| Compound | Space group | System | Theory | Remark | Substitutional energy [eV] |
|---|---|---|---|---|---|
| Ag2CdGeS4 | Pna2_1 | gallium at the cadmium position (GaCd), 1 in every 4 substituted | DFT-LDA | doubtful: it includes the strain energy of another functional's geometry | 0.58 |
| Cd4HgSeTe4 | Cm | zinc at the cadmium position (ZnCd) (site 4 of 4), 1 in every 12 substituted | GGA-PBEsol | - | -0.03 |
| Cd2ZnSe3 | P31m | sulfur at the selenium position (SSe) (next to 3 Cd and 1 Zn), 1 in every 18 substituted | GGA-PBEsol | - | -0.23 |
| tetragonal SrCuO2 | - | silicon at the copper position (SiCu), 1 in every 8 substituted | HSE | doubtful: the cell isn't fully relaxed | -6.59 |